PBE0 predicts that a neutral hydrogen-site vacancy in LiH3N3C3O3Cl (R3m, No. 160) (simulation box of 28 atoms) has a theoretical energy separation between the highest filled and lowest empty states of 3.336 eV, a cell spin magnetic moment of 1 μB and a largest local spin magnetic moment μ_spin of 0.457 μB.
r2SCAN+SOC gives silver at the sodium position in KNaSmTaO5 (P4/nmm, No. 129) (1 out of 4) a cell spin magnetic moment of 19.92 μB, a largest local spin magnetic moment μ_spin of 4.800 μB and a maximum absolute local orbital moment of 0.580 μB.
DFT (r2SCAN) gives a neutral Al vacancy (site 2 of 4) in Sc3HfAl8 (Cm) (36-atom cell) a mean density of states in a window of roughly ±0.4 eV centred on EF of 0.541 states/eV per atom.
rMS-RPBEl predicts that tantalum at the tin position in D019 Ti3Sn (1 out of 6) (remark: doubtful: it includes the strain energy of another functional's geometry) has a substitution energy of 1.85 eV.
hybrid DFT (HSE06) gives a neutral silicon-on-germanium antisite defect in Ni5GeSi (P4/mmm, No. 123) (simulation box of 28 atoms) a mean density of states in a window of roughly ±0.4 eV centred on EF of 0.195 states/eV per atom.
DFT (r2SCAN) gives the (100) surface of scandium nickel germanide (ScNi2Ge2) (I4/mmm, No. 139) (3.9 Å thick film) a surface formation energy of 1.48 J/m^2.
DFT (PBEsol) gives the (11-20) surface of gold tin antimonide (AuSn2Sb) (R-3m, No. 166) (6.3 Å thick film) a theoretical Eg of 0.00 eV.
hybrid DFT (HSE06) predicts that a neutral nitrogen-site vacancy (site 3 of 8) in titanium molybdenum ruthenium nitride (Ti3Mo4RuN8) (Cm, No. 8) (simulation box of 32 atoms) has a mean density of states in a window of roughly ±0.4 eV centred on EF of 0.255 states/eV per atom.
hybrid DFT (HSE06) predicts that scandium at the niobium position in Zr4NbAu3 intermetallic (P4/mmm, No. 123) (1 out of 4) (remark: doubtful: it relaxed to a cell whose proportions differ from the given one's by over 8%) has a mean density of states in a window of roughly ±0.4 eV centred on EF of 0.807 states/eV per atom.
hybrid DFT (HSE06) gives InGa3AsSb3 (Cm, No. 8) (remark: doubtful: it includes the strain energy of another functional's geometry) an E_f of 0.02 eV per atom.
hybrid DFT (HSE06) gives the (100) surface of Cd4ZnTe5 (I-4) (5.1 Å film) a mean NN distance of 2.689 Å, a film thickness t from the outermost nuclear positions of 4.150 Å and a shortest interatomic contact of 2.658 Å.
DFT (LDA) gives the (110) surface of Mg2PdBi (P4/mmm) (9.3 Å film) (remark: doubtful: it includes the strain energy of another functional's geometry) a surface formation energy of 0.84 J/m^2.